* the gas-phase dissociative ionization e⁻ + Al(acac)3 → Al(acac)2 + acac⁺ (rearranged) + 2 e⁻, acac: acetylacetonato: ωB97M-V//ωB97X-D3(BJ) (remark: not checked against measurements) thermochemical reaction threshold ΔE(0 K) 12.87 eV
* the gas-phase dissociative ionization e⁻ + AlH(OiPr) → Al(OiPr) + H⁺ + 2 e⁻: B2GP-PLYP-D3(BJ)//ωB97X-D3(BJ) (remark: not checked against measurements) thermochemical reaction threshold ΔE(0 K) 14.99 eV